First-principles data

* tetragonal Ca1 H4 K1 Rb1 (I4mm): BEEF-vdW arithmetic mean of the Voigt and Reuss shear moduli 13.32 GPa, VRH Young's modulus 32.20 GPa, C11 39.35 GPa, C12 7.62 GPa, C13 9.38 GPa
* tetragonal F4 Fr2 H2 In1 K1 (I4/mmm): PET-MAD-S 1.6 (machine-learned potential) arithmetic mean of the Voigt and Reuss shear moduli 14.15 GPa, VRH Young's modulus 36.59 GPa, C11 56.11 GPa, C12 30.15 GPa, C13 16.62 GPa, C33 37.46 GPa